Computed values

low-density a-InGaZnO4 (ρ = 5.53 g/cm³), O atom (bonded to 1 In, 1 Ga and 1 Zn at 1.84 to 2.15 Å), no defects, quench #4 by HSE06 on r²SCAN geometries (remark: such values missed their lab check; a learned potential made the glass) → C_Q(¹⁷O) 5.72 MHz